{"compound": "gas-phase unimolecular decomposition of the RuI(CO)2 cation to Ru(CO)2 + I⁺", "method": "ωB97M-V//ωB97X-D3(BJ)", "remark": "not checked against measurements; includes a large, rough spin-orbit shift", "energy change on dissociation at 0 K [eV]": 4.79}
{"compound": "gas-phase dissociative ionization e⁻ + SiHMeCl → SiHMe + Cl⁺ + 2 e⁻", "method": "r2SCAN-D4//ωB97X-D3(BJ)", "remark": "not checked against measurements", "Eth (thermochemical, 0 K) [eV]": 17.12}
{"compound": "gaseous TaO(NH2)2", "system": "name: diamidooxotantalum", "method": "r2SCAN-D4//ωB97X-D3(BJ)", "remark": "not checked against measurements", "vertical IE [eV]": 7.62, "IE_ad [eV]": 7.07, "vertical first electron affinity [eV]": 0.54, "adiabatic electron affinity [eV]": 0.59, "VDE of the anion [eV]": 0.63}
{"compound": "gas-phase reaction CH3C(O)OH + Si(OCH3)(OSiH3)3 → Si(OH)(OSiH3)3 + CH3OC(CH3)O", "system": "second reactant: a molecular model of a methoxy group; surface modeled: silica", "method": "transition-state theory with Eckart tunneling on ωB97M-V//ωB97X-D3(BJ)", "remark": "not checked against measurements", "decadic logarithm of the fraction of reactive collisions in the infinite-pressure limit at 100 °C": -41.4, "decadic logarithm of the fraction of reactive collisions in the infinite-pressure limit at 200 °C": -34.1, "decadic logarithm of the fraction of reactive collisions in the infinite-pressure limit at 300 °C": -29.4, "decadic logarithm of the fraction of reactive collisions in the infinite-pressure limit at 400 °C": -26.0}